Calculated properties

compound	space group	case	method	electronic DOS in a window of about ±0.2 eV centered on the Fermi energy [states/eV per atom]
CuCoHfSi$_{2}$	I$\bar{4}$m2, #119	in the HfRhCuSi$_{2}$ lattice	r2SCAN+rVV10	0.656
Sc$_{2}$S	P6$_{3}$/mmc, #194	-	r2SCAN+rVV10	1.610